{"compound": "amorphous InGaZnO4 generated with a cooling rate of 3 K/ps", "system": "O atom (bonded to 1 Ga and 3 Zn; 3.21 Å from the defect) at an O vacancy holding two H (charge 0; as two H on metals; the missing O was bonded to 3 In and 1 Zn; nearest metals Zn at 1.9 Å, In at 2.2 Å, In at 2.2 Å, In at 2.3 Å and Ga at 3.1 Å)", "method": "r2SCAN", "remark": "not checked against measurements; a learned potential made the glass; with the core hole its sign may differ", "initial-state ΔBE(O 1s) vs. the O mean in the defect-free film [eV]": 0.12, "initial-state O 1s core-level binding energy shift relative to the same atom in the defect-free structure [eV]": 0.11}